Computed values

Crystal, Symmetry, Case, Theory, Remark, "Lowest resonance frequency of phonon scattering from scattering phase shifts, sharp and broad resonances alike [THz]"
monoclinic hafnium oxide, -, "point defect Si_Hf, net charge -2 e", PBEsol (partly with r2SCAN force constants) + T-matrix, not checked against measurements; the defect's scattering is probably a little low; a charged defect's resonance can depend on the cell's size; the host's anharmonic force constants fit less well than usual, 4.3
wurtzite gallium nitride, -, "point defect Re_Ga, net charge: +2, number of unpaired electrons: 2", PBEsol (partly with r2SCAN force constants) + T-matrix, "not checked against measurements; the defect's scattering is probably a little low; a charged defect's resonance can depend on the cell's size; leaves out scattering by the defect's spin or reorientation; from a small supercell, whose images affect the defect strongly", 2.7
wurtzite BeO, P63mc, "Zn on Be's site, charge -2", PBEsol (partly with r2SCAN force constants) + T-matrix, not checked against measurements; the defect's scattering is probably a little low; a charged defect's resonance can depend on the cell's size, 3.5
diamond-cubic germanium, -, "point defect Cr_Ge, net charge: -1, number of unpaired electrons: 3", HSE06 (partly with r2SCAN force constants) + T-matrix, "not checked against measurements; leaves out scattering by the defect's spin or reorientation; from a small supercell, whose images affect the defect strongly", 0.83
zinc-blende GaAs, F-43m, "Au on Ga's site, charge -2", HSE06 (partly with r2SCAN force constants) + T-matrix, "not checked against measurements; the defect's scattering is probably a little low; a charged defect's resonance can depend on the cell's size; from a small supercell, whose images affect the defect strongly", 1.3
B3 aluminum antimonide, -, "point defect O_i, charge state q = 0", r2SCAN + T-matrix, "not checked against measurements; rough, as an atom is too loosely held to be harmonic", 0.76
4H-silicon carbide, P6_3mc, "point defect La_Si, neutral defect with 1 unpaired electron, at the Si k site of the 4H polytype", HSE06 (partly with r2SCAN force constants) + T-matrix, "not checked against measurements; leaves out scattering by the defect's spin or reorientation; from a small supercell, whose images affect the defect strongly; the force constants are rough", 2.2
rock-salt magnesium oxide, -, "substitutional vanadium impurity at the Mg site, net charge: +1, number of unpaired electrons: 2", PBEsol (partly with r2SCAN force constants) + T-matrix, not checked against measurements; the defect's scattering is probably a little low; a charged defect's resonance can depend on the cell's size; leaves out scattering by the defect's spin or reorientation; sensitive to a small gap between the defect's levels, 11
β-Ga2O3, C2/m, "Nb on Ga's site, octahedral Ga site, charge +1, 1 unpaired electron", PBEsol (partly with r2SCAN force constants) + T-matrix, not checked against measurements; the defect's scattering is probably a little low; a charged defect's resonance can depend on the cell's size; leaves out scattering by the defect's spin or reorientation, 3.0
ZB indium arsenide, -, "point defect Al_In, charge state q = 0", PBEsol (partly with r2SCAN force constants) + T-matrix, not checked against measurements; the host's gap nearly or wholly closes in this functional, 1.8
indium gallium zinc oxide, R3m, "point defect Gd_In, ordered structure, neutral charge state", HSE06 (partly with r2SCAN force constants) + T-matrix, "not checked against measurements; the real, disordered material conducts heat much less well", 2.1
alpha-Al2O3, R-3c, "interstitial H, charge -1", r2SCAN + T-matrix, not checked against measurements; the defect's scattering is probably a little low; a charged defect's resonance can depend on the cell's size, 6.7
BN, F-43m, "interstitial F, charge -1", r2SCAN + T-matrix, not checked against measurements; the defect's scattering is probably a little low; a charged defect's resonance can depend on the cell's size, 7.9
zinc-blende GeSi, F-43m, "point defect B_Si, ordered cell, defect charge -1", PBEsol (partly with r2SCAN force constants) + T-matrix, "not checked against measurements; the real, disordered material conducts heat much less well", 4.4
beta-Si3N4, P63/m, "Pb on Si's site, neutral", PBEsol (partly with r2SCAN force constants) + T-matrix, not checked against measurements; this method makes the pure crystal's conductivity far too high, 2.4